compound & symmetry & functional & remark & bulk over shear modulus & longitudinal sound speed [km/s] & transverse sound speed [km/s] & mean sound speed [km/s] & Debye temperature [K] & minimum lattice thermal conductivity [W/(m K)] & lab value \\
\hline
rhombohedral Ga$_{2}$Zn$_{7}$Mg$_{3}$ & R$\bar{3}$m, #166 & r²SCAN & metallic, and in good metals electrons carry most of the heat & 4.24 & 4.06 & 1.72 & 1.94 & 227 & 0.64 & - \\
orthorhombic Zn$_{4}$Pd$_{4}$La$_{3}$ & Immm, #71 & r²SCAN & metallic, and in good metals electrons carry most of the heat & 4.59 & 3.69 & 1.52 & 1.72 & 187 & 0.50 & - \\
Ba2Sr4Sb3F2 & I4/mmm & r2SCAN+rVV10 & metallic, and in good metals electrons carry most of the heat & 1.72 & 3.79 & 2.17 & 2.41 & 227 & 0.45 & - \\
LaRhF6 & Fm-3m & r²SCAN & - & 2.91 & 5.71 & 2.77 & 3.11 & 343 & 0.86 & - \\
orthorhombic V$_{3}$ZnO$_{7}$ & Pnma, #62 & r2SCAN+U & - & 2.13 & 5.67 & 3.05 & 3.40 & 440 & 1.2 & - \\
tetragonal Al$_{4}$Fe$_{3}$Mn & P4/mmm, #123 & r²SCAN & metallic, and in good metals electrons carry most of the heat & 1.82 & 6.55 & 3.69 & 4.10 & 519 & 1.4 & - \\
2H-vanadium ditelluride & - & r2SCAN+rVV10 & - & 2.25 & 2.97 & 1.57 & 1.76 & 177 & 0.39 & - \\
monoclinic MgCa$_{2}$N$_{2}$ & P2$_{1}$/c, #14 & r²SCAN & - & 1.51 & 6.52 & 3.87 & 4.29 & 510 & 1.3 & - \\
monoclinic BiCaO$_{2}$F & P2$_{1}$/m, #11 & r²SCAN & - & 2.25 & 3.69 & 1.95 & 2.18 & 253 & 0.64 & - \\
hexagonal AlHfNi$_{2}$ & P6$_{3}$/mmc, #194 & r²SCAN & metallic, and in good metals electrons carry most of the heat & 2.26 & 5.34 & 2.82 & 3.15 & 387 & 1.0 & AlHfNi2 (Heusler, Fm-3m): Debye temperature = 287 K \\
monoclinic C$_{8}$H$_{8}$CuN$_{6}$O$_{4}$ & P2$_{1}$/c, #14 & r2SCAN+rVV10 & - & 2.42 & 3.77 & 1.94 & 2.18 & 303 & 0.93 & - \\
Sr2Mg15Zn2 & R-3m & r²SCAN & metallic, and in good metals electrons carry most of the heat & 1.63 & 5.18 & 3.01 & 3.34 & 341 & 0.73 & - \\
orthorhombic SnCoMn$_{2}$ & Imm2, #44 & r²SCAN & metallic, and in good metals electrons carry most of the heat & 2.40 & 4.47 & 2.31 & 2.59 & 312 & 0.83 & - \\
trigonal RhMgKCl$_{6}$ & P312, #149 & r2SCAN+rVV10 & - & 2.12 & 3.79 & 2.04 & 2.28 & 230 & 0.50 & - \\
GdMg2Ag & Fm-3m & r²SCAN & metallic, and in good metals electrons carry most of the heat & 2.36 & 3.64 & 1.89 & 2.12 & 225 & 0.53 & - \\
YGa6Al & P4/mmm & r²SCAN & metallic, and in good metals electrons carry most of the heat & 3.22 & 4.00 & 1.87 & 2.11 & 238 & 0.62 & - \\
tetragonal magnesium gallium selenide & P$\bar{4}$2m, #111 & r2SCAN+rVV10 & - & 2.04 & 4.05 & 2.20 & 2.46 & 250 & 0.55 & - \\
tetragonal FeCeSi & P4/nmm, #129 & r²SCAN & metallic, and in good metals electrons carry most of the heat & 1.55 & 4.04 & 2.38 & 2.64 & 295 & 0.69 & - \\
orthorhombic Pd$_{2}$BaGe & Pmmn, #59 & r²SCAN & metallic, and in good metals electrons carry most of the heat & 3.38 & 3.36 & 1.55 & 1.75 & 181 & 0.44 & - \\
tetragonal AuMg$_{3}$Ba$_{4}$ & P4/mmm, #123 & r²SCAN & metallic, and in good metals electrons carry most of the heat & 1.84 & 2.81 & 1.58 & 1.76 & 154 & 0.29 & - \\
Ba2Sr2Mg & I4/mmm & r²SCAN & metallic, and in good metals electrons carry most of the heat & 1.65 & 2.75 & 1.59 & 1.77 & 140 & 0.23 & - \\
Na2Ni3(PO4)2(OH)2 & C2/m & r2SCAN+U & - & 2.19 & 6.37 & 3.40 & 3.80 & 521 & 1.6 & - \\
monoclinic Tb$_{2}$OS$_{2}$ & P2$_{1}$/c, #14 & r²SCAN & - & 2.10 & 4.87 & 2.63 & 2.93 & 324 & 0.78 & - \\
Ca2Ag5Zn2 & P4/mmm & r²SCAN & metallic, and in good metals electrons carry most of the heat & 3.93 & 3.54 & 1.54 & 1.74 & 191 & 0.50 & - \\